DFT results

Calculations on the (110) surface of Y5Sc4Rh4 (I4/m) (8.3 Å film) with HSE06 yield a work function of 2.92 eV.
Calculations on the (001) surface of Pd8Ga2Ge (Immm) (11.4 Å film) with HSEsol yield a work function of 4.85 eV.
With HSE06, we obtain for the (001) face of Ti5TaRu6 (Immm) (13.0 Å thick film) a work function of 4.60 eV.
Calculations on a neutral vacant germanium site in a sheet of NbGeTe4 (supercell of 36 atoms) with HSE06 (remark: doubtful) yield a work function of 4.66 eV.
With AM05, we obtain for the (100) face of V7Ru (I4/mmm) (10.5 Å thick film) a work function of 4.28 eV.
Calculations on the (001) face of Sc2Pd2Ga (Immm) (11.5 Å thick film) with optB88-vdW yield a work function of 2.92 eV.
With r²SCAN+D3(BJ), we obtain for a two-dimensional crystal of nickel selenide (R-3m) (2 monolayers) a work function of 4.85 eV.
Calculations on the (10-11) surface of Pd7Ag6 (R-3m) (13.3 Å film) with r²SCAN yield a work function of 4.50 eV.
With PBEsol, we obtain for a slab model of the (100) surface of BaZn2Sb2 (~13 Å thick, indexed on the ordered crystal's axes, outermost Zn replaced by Cu) a work function of 3.80 eV.
With r²SCAN, we obtain for the (100) surface of ScZr2Au6 (C2/m) (6.5 Å film) a work function of 3.66 eV.
Calculations on the (110) face of Ta4Mn (I4/m) (15.3 Å thick film) with HSE06 yield a work function of 4.17 eV.
With SOGGA, we obtain for the (100) face of Zr2PtGe2 (C2/m) (8.9 Å thick film) a work function of 4.08 eV.
Calculations on a bismuth dopant on a hafnium site (next to 6 Se) in a sheet of Hf3Zr2S4Se6 (sublattice concentration 1/6) with PBEsol yield a work function of 5.99 eV.
With r²SCAN, we obtain for the (100) face of TiTa (P4/nmm) (4.9 Å thick film) a work function of 3.53 eV.
Calculations on the (110) face of Ni8P (I4/mmm) (10.3 Å thick film) with r²SCAN (remark: doubtful) yield a work function of 4.87 eV.
Calculations on the (110) face of MnFe8 (I4/mmm) (11.8 Å thick film) with HSE06 (remark: doubtful) yield a work function of 5.14 eV.
Calculations on the (100) face of LaRh2Si2N (I4/mmm) (4.0 Å thick film) with PBEsol yield a work function of 4.25 eV.
With r²SCAN+SOC, we obtain for the (100) surface of MgRu2Ge2 (I4/mmm) (8.4 Å film) a work function of 4.51 eV.
Calculations on the (001) surface of HfNb2Sb (Cmcm) (5.3 Å film) with r²SCAN+SOC yield a work function of 3.79 eV.
With LDA, we obtain for the (100) surface of Ir8Co (I4/mmm) (8.0 Å film) a work function of 4.91 eV.
Calculations on the (110) face of AuBi (Fm-3m) (6.2 Å thick film) with HSE06 (remark: doubtful: the k-mesh, or the interpolation on it, may be too coarse) yield a work function of 4.37 eV.
With optB86b-vdW, we obtain for a slab model of the (100) surface of WCo2Ni (thickness ≈ 9 Å, indexed as {110} in the underlying tetragonal cell, Pt substituted for the outermost Co) a work function of 5.48 eV.
With HSE06, we obtain for a slab model of the (110) surface of Pd2InAl (roughly 9 Å in thickness, outermost Al sites occupied by Hf) a work function of 4.13 eV.
Calculations on the (110) face of Pt5Cu4 (I4/mmm) (11.4 Å thick film) with MGGAC yield a work function of 5.37 eV.
Calculations on a slab model of the (110) surface of EuIn4 (roughly 9 Å in thickness, outermost In sites occupied by Tl) with r²SCAN yield a work function of 3.54 eV.
With r²SCAN, we obtain for the (10-10) face of YScN2 (R-3m) (5.7 Å thick film) a work function of 3.38 eV.
Calculations on the (100) face of Ir3Zn7 (C2/m) (13.3 Å thick film) with r²SCAN+SOC yield a work function of 4.80 eV.
With r²SCAN, we obtain for the (010) face of Mg4La2PtPd (Amm2) (8.5 Å thick film) a work function of 3.24 eV.
Calculations on the (110) surface of ScPdAuZn (F-43m) (11.3 Å film) with HISS+SOC yield a work function of 4.04 eV.
Calculations on a slab model of the (10-10) surface of Nb4V2C3 (approximately 9 Å in thickness, {11-20}-oriented in the parent hexagonal frame, tantalum in place of the outermost niobium) with HSE06 (remark: doubtful) yield a work function of 3.40 eV.
With PBEsol, we obtain for the (010) face of Zr3Ti2N5 (Immm) (6.7 Å thick film) a work function of 2.47 eV.
With r²SCAN+rVV10, we obtain for the (010) surface of Sc2NiAs (Amm2) (3.7 Å film) a work function of 3.42 eV.